CsScSnBr₆ (space group P312, trigonal) by r2SCAN+rVV10 -> formation energy -1.58 eV per atom
Mg6AgGa2 (space group C2/m) by r2SCAN -> absorption of a small sphere in water (400 to 700 nm) 6.6 μm²/μm³, absorption of a small sphere in water (700 to 1350 nm) 1.7 μm²/μm³